First-principles data

compound	space group	case	theory	calculated energy gap between occupied and unoccupied states [eV]
In3Ga3As2Sb4	P3m1	Cd substituting for In (site 1 of 3), 1 in 9	MS1	0.000
Y2Sc3In2N7	I4mm, no. 107	oxygen substituting for nitrogen (next to 5 Sc and 1 Y), x_O = 7.14%	DFT-LDA	0.000